Pd4H3 (R-3m) | r2SCAN meta-GGA | energy above competing phases: 28 meV/atom | states at Fermi level: 0.24 per eV per atom
K2Ti3O7 (P2_1/m) | r2SCAN+rVV10 | density: 3.50 g/cm³ | energy above competing phases: -7 meV/atom | cohesive energy: 6.14 eV/atom
delafossite CoPdO2 (R-3m) | r2SCAN+rVV10, for the best-conducting or the mean polarisation | energy of the lowest plasmon for the best-conducting or the mean polarisation: 8.77 eV
Ti2W4Tc (I4/mmm) | DFT (PBEsol) | phonon-limited resistivity at 300 K along the best direction: 6.69 μΩ cm | ratio of the highest to the lowest resistivity by direction: 2.04 | phonon-limited resistivity at 77 K by Ziman's formula: 0.98 μΩ cm | rise of the phonon-limited resistivity with temperature at 300 K: 0.38 % per K | Drude lifetime of the electrons at 300 K: 17.5 fs | plasma energy in PBEsol: 5.88 eV
Pt3In2Ga (P6/mmm) | r2SCAN+rVV10 | volume: 19.5 Å³/atom
NaMgBi (P6_3mc) | r2SCAN+rVV10 | computed band gap: 0.49 eV
BaAu2Sb2 (P2_1/m) | r2SCAN+rVV10 | density: 9.80 g/cm³ | energy above competing phases: -15 meV/atom | cohesive energy: 3.76 eV/atom | states at Fermi level: 0.36 per eV per atom
Zr2SbP (P6_3/mmc) | r2SCAN meta-GGA | phonon-limited resistivity at 300 K along the best direction in r2SCAN: 29.23 μΩ cm | ratio of the highest to the lowest resistivity by direction in r2SCAN: 1.1 | phonon-limited resistivity at 77 K by Ziman's formula in r2SCAN: 3.96 μΩ cm | rise of the phonon-limited resistivity with temperature at 300 K in r2SCAN: 0.38 % per K | Drude lifetime of the electrons at 300 K: 25.7 fs | plasma energy in r2SCAN: 2.51 eV
CsNa2HSe2 (I4mm) | r2SCAN meta-GGA | volume: 27.3 Å³/atom
brannerite-type cadmium metavanadate (C2/m) | r2SCAN meta-GGA | computed band gap: 2.57 eV
LaIrAs (I41md) | anisotropic Eliashberg theory in PBEsol | superconducting temperature by anisotropic Eliashberg theory: 4.7 K; vs measured: superconducting temperature = 3.1 K
YZnGa (P63mc) | r2SCAN meta-GGA | net magnetic moment: 0.00 μB/atom
RbTl3Br4 (Pm-3m) | an optimally tuned hybrid (PBE-based) | tuned share of exact exchange at short range: 43.8 % | spread of the Wannier function that it's tuned on: 3.53 Å²
Li2AlBS4 (I-4) | r2SCANh | volume: 17.3 Å³/atom
Pa2CO2 (P-3m1) | r2SCAN meta-GGA | volume: 14.7 Å³/atom
Cs3K2ThP3 (C2/m) | HSE06 hybrid DFT | computed band gap: 1.89 eV
Hf2SiAs3 (P-4m2) | r2SCAN meta-GGA | formation energy: -0.80 eV/atom
ScAs2O4Cl (Amm2) | r2SCAN meta-GGA | computed least direct gap: 3.18 eV
AcBe2Si2 (I4/mmm) | r2SCAN meta-GGA | formation energy: -0.26 eV/atom
RhSbTe (P2_13), gap: own, wavelength: 589, thickness: 500 | r2SCAN meta-GGA | birefringence at 589 nm: 0.000
LiGaPo2 (I-42d) | HSE06 hybrid DFT | computed band gap: 1.40 eV
antimony selenide iodide (SbSeI) (Pmn2_1) | r2SCAN+rVV10 | lowest optical vibration at Γ: 26 cm⁻¹ | highest vibration at Γ, with the longitudinal shift: 186 cm⁻¹
BaPtSi (P2_13) | r2SCAN meta-GGA | share of sunlight that a flat surface absorbs: 53 % | plasmonic quality −ε1/ε2 at 532 nm: 0.00 | reflectance at 532 nm: 45 % | transmittance of daylight through a film 10 nm thick: 29 % | contrast of the reflectance between polarisations at 532 nm: 0 points
HgPdPt3S5 (C2) | r2SCAN, of the electrons alone, at long wavelengths | birefringence: 0.654 | refractive index: 3.527